| crystal | space group | case | functional | isotropic HFCC for ¹³C [MHz] | anisotropic ¹³C HFC A_aniso (A∥ = A_iso + 2A_aniso) [MHz] | spin density integrated over the atom's Voronoi cell [electrons] | PAW-sphere s spin population of the atom [electrons] | net p-electron spin within the atom's projector augmented-wave sphere [electrons] |
|---|---|---|---|---|---|---|---|---|
| 4H-silicon carbide | P6_3mc, #186 | nitrogen–nitrogen defect pair (N_{i}–N_{C}), 4H polytype, charge +1, spin 1/2, on the quasi-cubic site of C, about Cs symmetry, nucleus: C with 4 Si at 1.85 to 1.89 Å, 2.77 Å from the atom with the most spin, mean of 2 alike | HSE06 | 16.0 | 2.69 | 0.025 | 0.003 | 0.012 |